compound; case; theory; remark; shortest O-Zr bond distance [Å]; max. O-Zr bond distance [Å]; d(O–Zr_ads) [Å]
hydroxylated (-111) face of monoclinic-phase ZrO2 bearing 4.5 bridging OH groups per square nanometer; "surface O atom (bonded to 3 Zr, and to Zr of the adsorbate; 0.9 Å below the adsorbate-free surface's top heavy atom) beside the adsorbed product of the step O-Zr(NMe2)3* + O3 → O-Zr(NMe2)2(NMeCH2-OOOH)* (earlier: Zr(NMe2)4 binds at O-H and loses NMe2 as HNMe2), areal coverage of 0.75 per square nanometer"; r2SCAN+rVV10; the product may have lower forms; 2.21; 2.34; 2.20